r2SCAN run on Ho3ScO6 [R-3] finished: average net Bader charge per Ho atom = 2.17 e, average net Bader charge per Sc atom = 2.09 e, average net Bader charge per O atom = -1.43 e